First-principles data

| Compound | Space group | Theory | Result |
|---|---|---|---|
| CoAg | Cmmm | PBEsol | formation energy from the elements 0.50 eV per atom |
| BaFe$_2$SnO$_6$ | R32 | rigid-ion Morse (force field) | lowest zone-centre optic mode frequency (negative when imaginary) -182.2 cm^-1 |